At the HSE06 level, an Os_Ge center in argutite (germanium(IV) oxide) (charge 0, spin 1, about D2h symmetry, nucleus: Ge with 6 O at 1.88 to 1.91 Å, 3.44 Å from the atom with the most spin, mean of 4 alike) (remark: the isotropic part lacks core polarization) shows a principal HFCC A(⁷³Ge), smallest in magnitude of 1.20 MHz, a ⁷³Ge principal hyperfine coupling constant of intermediate magnitude of 1.28 MHz and a ⁷³Ge principal hyperfine coupling constant (largest in magnitude) of 1.35 MHz.
At the HSE06 level, the V_Ge–Ga_Ge center in Ge (germanium) (at the measured lattice, charge 0, spin 1/2, about Cs symmetry, nucleus: Ge with 4 Ge at 2.45 to 2.46 Å, 4.15 Å from the atom with the most spin, mean of 2 alike) (remark: sensitive to the k-mesh; rough, as it's sensitive to the k-mesh; the isotropic part lacks core polarization) shows a principal HFCC A(⁷³Ge), smallest in magnitude of -11.5 MHz, a ⁷³Ge principal hyperfine coupling constant of intermediate magnitude of -11.9 MHz and a ⁷³Ge principal hyperfine coupling constant (largest in magnitude) of -17.7 MHz.